First-principles data

1. tetragonal Pt4Zn (space group I4/m): HISS (remark: without LO-TO splitting) top zone-centre optical mode 188 1/cm
2. RbCsAgAu3P2 (space group Cm): GGA-PBEsol compression modulus 34 GPa
3. tetragonal Ti2Au (space group I4/mmm): PET-OMat-S (machine-learned potential) lowest zone-center optical phonon frequency (negative if imaginary) 118.8 1/cm
4. CaMgO2 (space group P4/nmm): AM05 (remark: without LO-TO splitting) top zone-centre optical mode 674 1/cm